## h-BN, substitutional silicon on the nitrogen site (Si_N), Δμ at the growth limit of lowest defect ΔHf
r2SCAN+rVV10 with HSE06 band edges results
formation energy with Fermi level at valence band top (charge +2): 3.98 eV
formation energy with Fermi level at valence band top (charge +1): 4.05 eV
formation energy with Fermi level at valence band top (charge 0): 6.43 eV
formation energy with Fermi level at valence band top (charge -1): 9.45 eV

## monoclinic Mg(ClO4)2 (P2_1/c, No. 14), (010)-oriented surface, outermost layer O, subsurface Cl and O
r2SCAN meta-GGA results
outer atoms move out from slab middle (O): 0.28 Å

## triclinic Sc2S3 (P-1, No. 2), scandium vacancy (V_Sc), 2i site, fractional coordinates 0.33, 0.75, 0.75, growth regime where this defect forms most readily
r2SCAN with HSE06 band edges results
remark: further charges may be stable
formation energy with Fermi level in mid gap: 1.29 eV

## tetragonal double perovskite Sr2CaWO6, substitutional niobium on the tungsten site (Nb_W)
HSE06 hybrid DFT results
remark: further charges may be stable; The perfect crystal gains by a distortion that a defect or a carrier set off in another calculation, so it is probably unstable at 0 K, and these numbers are for the undistorted form
transition level above valence band (+1/-1): 1.46 eV
transition level below conduction band (+1/-1): 3.07 eV

## monoclinic Zn2Si2SbAs3 (C2, No. 5), substitutional carbon on the antimony site (C_Sb)
HSE06 hybrid DFT results
transition level above valence band (0/-1): 0.02 eV
transition level below conduction band (0/-1): 1.36 eV

## rhombohedral Bi3SbTe6 (R-3m, No. 166), neutral tellurium vacancy (V_Te), Wyckoff position 18h (0.16, 0.84, 0.55), in the Te-rich limit
r2SCAN+rVV10 results
unrelaxed formation energy: 1.86 eV
change of net moment: 0.0 μB

## cubic HfOS (P2_13, No. 198), sulfur vacancy (V_S), Δμ at the growth limit of lowest defect ΔHf
r2SCAN with HSE06 band edges results
remark: further charges may be stable
formation energy with Fermi level at valence band top (charge +2): -2.70 eV
formation energy with Fermi level at valence band top (charge +1): -0.43 eV
formation energy with Fermi level at valence band top (charge 0): 2.25 eV

## tetragonal HoCuSb2 (P4/nmm, No. 129), neutral antimony vacancy (V_Sb), 2b position, fractional coordinates (0.75, 0.25, 0.5), antimony-rich conditions
r2SCAN meta-GGA results
unrelaxed formation energy: 0.91 eV
change of net moment without 4f moments: 0.0 μB